First-principles data

Formula	System	Functional	Remark	Result
an antiparallel bilayer of SnS2 in AbC AcB stacking	sites lettered from the bottom, anions in capitals, in an applied vertical field D/ε0, positive upward, atoms held fixed, steps are vacuum above minus below, without the applied field's own drop	HSE06 on r2SCAN+rVV10 geometries	not checked against measurements	potential step at an applied field of -2 V/nm -1876.3 mV; potential step at an applied field of 0 V/nm 5.6 mV; potential step at an applied field of 2 V/nm 1887.7 mV
a parallel bilayer of InSe in AbbA BccB stacking	sites lettered from the bottom, anions in capitals, in an applied vertical field D/ε0, positive upward, atoms held fixed, steps are vacuum above minus below, without the applied field's own drop	DFT (LDA)	not checked against measurements	potential step at an applied field of -2 V/nm -2920.1 mV; potential step at an applied field of -1 V/nm -1466.9 mV; potential step at an applied field of -0.4 V/nm -595.3 mV; potential step at an applied field of 0 V/nm -14.1 mV; potential step at an applied field of 0.4 V/nm 567.0 mV; potential step at an applied field of 1 V/nm 1438.6 mV
3-layer stack of H-MoTe2 in AbA BcB CaC stacking	stacking written from the bottom layer up, anion sites capitalized, field D/ε0 applied normal to the layers, positive toward the top, no relaxation in the field, top vacuum referenced to bottom vacuum after subtracting the applied potential ramp	DFT (LDA)	not checked against measurements	potential step at an applied field of -2 V/nm -3937.6 mV; potential step at an applied field of -1 V/nm -2038.1 mV; potential step at an applied field of -0.4 V/nm -898.8 mV; potential step at an applied field of 0 V/nm -139.2 mV; potential step at an applied field of 0.4 V/nm 620.5 mV; potential step at an applied field of 1 V/nm 1759.2 mV
rhombohedrally stacked bilayer WSi2N4 (AbBcBbA–BcCaCcB)	stacking written from the bottom layer up, anion sites capitalized, field D/ε0 applied normal to the layers, positive toward the top, no relaxation in the field, top vacuum referenced to bottom vacuum after subtracting the applied potential ramp	DFT (LDA)	not checked against measurements	potential step at an applied field of -2 V/nm -2950.4 mV; potential step at an applied field of -1 V/nm -1405.9 mV; potential step at an applied field of -0.4 V/nm -479.1 mV; potential step at an applied field of 0 V/nm 138.9 mV; potential step at an applied field of 0.4 V/nm 756.8 mV; potential step at an applied field of 1 V/nm 1683.8 mV